First-principles data

crystal; case; theory; remark; result
Sb-for-Si substitution at the (211) twin boundary in C11b WSi2; one impurity atom per 0.85 nm²; PBEsol; not checked against measurements; solute binding energy at the most stable site relative to a substitutional site in bulk WSi2, negative if bound -1.24 eV
monoclinic ZrO2; Hf_Zr-H_i associate, charge -1, C1 symmetry, local vibrational mode: the 3rd highest of 3; r2SCAN; -; "fraction of the mode's kinetic energy localized on the defect's H atom 0.78; modal KE fraction (O neighbour, 2.17 Å from defect H) 0.09; modal KE fraction (O neighbour, 2.26 Å from defect H) 0.06"
H/InP(110) with 12.2 H atoms nm⁻² adsorbed on the originally clean surface; cell area 1.47 nm²; rev-vdW-DF2//r2SCAN+rVV10; "a rebuilt layer, which a real surface needn't reach; r2SCAN+rVV10 missed its lab check on level shifts"; vacuum-level shift ΔE_vac from the unmodified surface, with the slab-interior potential as reference -0.45 eV
wurtzite GaN with 50% Sc on the cation sublattice; (0001) thin film under 0% biaxial strain, one quasirandom Ga24Sc24N48 supercell, monodomain state; LDA; not checked against measurements; "e33 3.08 C m⁻²; e31 -0.67 C m⁻²; e15 -0.21 C m⁻²; thin-film piezoelectric stress constant e31,f (clamped) -3.72 C m⁻²"